{"compound": "Al2O3 on cation-terminated In0.5Ga0.5As(001)", "system": "Al atom (bonded to 4 O at 1.75 to 1.79 Å; 1.9 Å from the defect's centre; 3.3 Å into the amorphous Al2O3 from the interface) at an O vacancy (charge 0; 1.7 Å into the amorphous Al2O3 from the interface) in a stack", "method": "HSE06 ΔSCF", "remark": "atoms' shifts narrowly missed their lab check; one small model of the interface; the alloy is an ordered stand-in; includes a wider rearrangement of the stack; its carriers may lie in a trap of the stack's own; the frozen core made Al's shifts 12% off in test molecules", "core-level Al 2p binding-energy shift (relative to the same atom without the defect) [eV]": 0.97}